First-principles data

We ran GGA-PBEsol on Mg$_{4}$PdPt$_{2}$ in R$\bar{3}$m, No. 166 and found that its E$_{form}$ is -0.69 eV/atom.
We ran HSE on FeCuSb$_{2}$O$_{6}$ in R3, No. 146 and found that its largest on-site spin moment is 4.166 Bohr magnetons.
When Ti$_{2}$Co$_{3}$Ir in R$\bar{3}$m, No. 166 is calculated with r²SCAN, the E$_{form}$ is -0.30 eV/atom.
When VNi in P4/mmm is calculated with LDA, the lowest zone-center optical phonon frequency (negative if imaginary) is 207.3 cm-1.
When ordered HfSi$_{1.25}$Ge$_{0.75}$ in Cm, No. 8 is calculated with PET-OMat-S (machine-learned potential), the lowest zone-center optical phonon frequency (negative if imaginary) is 88.41 cm-1.
When Mo$_{2}$Co in I4/mcm, No. 140 (-1.5% strain applied along the [110] axis) is calculated with SevenNet-0 (machine-learned potential), the energy relative to the unstrained structure is 0.930 meV atom⁻¹ and the σ$_{uniaxial}$ (tensile > 0) is -1.448 GPa.
We ran PET-MAD-S 1.6 (machine-learned potential) on ZnHgSeTe in P3m1, No. 156 and found that its elastic modulus C$_{44}$ is 15.39 GPa, its Poisson's ratio (Hill) is 0.330, its aggregate compressional wave velocity V$_{P}$ is 3.229 km/s, its polycrystalline transverse sound velocity is 1.627 km/s and its Debye temperature (elastic) is 176.9 K.
We ran r²SCAN on Cr$_{3}$Cu in Cmmm, No. 65 and found that its volumetric mass density is 8.006 g cm⁻³, its avg. NN distance r$_{NN}$ is 2.419 Å, its a is 2.866 Å, its b-axis length is 3.896 Å, its c-axis length is 8.154 Å and its average nearest-neighbor distance at the 14-coordinate Cr site is 2.612 Å.
We ran WC on Ag$_{3}$P in Pm$\bar{3}$m, No. 221 and found that its atomic volume is 26.4 A^3/atom.
When Ba2SrFe3O9 in P-3m1 (+2.25% shear strain between [11-20] and [1-100]) is calculated with PBEsol+DMFT, the largest persistent d-electron local moment in the paramagnet is 3.784 Bohr magnetons and the maximum short-time (τ = 0) d-shell moment is 3.937 Bohr magnetons.
We ran mBEEF on PdCuGa$_{2}$ in P4/mmm, No. 123 and found that its atomic volume is 13.8 A^3/atom.
We ran r²SCAN on SnS in P21/m (+1.5% biaxial strain in the (010) plane) and found that its calculated minimum direct band gap is 1.257 eV. Experimentally, unstrained SnS (orthorhombic, Pnma) has a smallest direct gap of 1.3 eV (approximate).
When AuZrPO$_{5}$ in C2/c, No. 15 is calculated with GGA-PBEsol (remark: doubtful), the orientationally averaged effective hole mass (harmonic average) is 3.363 mₑ.
When Hf$_{3}$FeIr$_{2}$ in P4/mmm, No. 123 ((001) biaxial strain, ε = +2.4%) is calculated with r²SCAN, the spin polarisation of the electronic states near the Fermi level is 23.21 %, the largest on-site spin moment is 1.575 Bohr magnetons, the energy relative to the unstrained structure is 12.29 meV atom⁻¹ and the average in-plane stress (σ$_{xx}$ + σ$_{yy}$)/2 (tensile > 0) is 4.062 GPa.
We ran PET-OMat-S (machine-learned potential) on Ta$_{6}$VFe in Cmmm, No. 65 and found that its relative energy vs. I4/mmm ordering is -3.383 meV atom⁻¹.
We ran HSE06+BSE on β-cristobalite SiO2 in I-42d (-1.2% biaxial strain in the (100) plane) and found that its exciton binding energy (lowest direct state) is 1.317 eV and its index of refraction n at a wavelength of 589 nm accounting for electron-hole attraction is 1.530. In experiments on unstrained SiO2 (amorphous, fused quartz), the refractive index is 1.46 (visible). In experiments on unstrained SiO2 (α-quartz, P3121), the exciton binding energy is 0.6 eV (single crystal, approximate, absorption edge minus first exciton peak).